Computed values

r²SCAN+rVV10 gives a Ge dangling bond (backed by three O) near the interface of GeO2 on Ge(001) (3.7 Å into the amorphous GeO2 from interface 2, total charge 0, reaction: Ge-H + HCl → Ge-Cl + H2) (remark: one path at one site in one model; an end point may not be fully relaxed; not checked against measurements) an energy of the transition state relative to the neutral passivated site alone and HCl in the gas of 1.92 eV, an energy of the final state relative to the neutral passivated site alone and HCl in the gas of -0.09 eV and a reaction energy from separated reactants to separated products of -0.22 eV.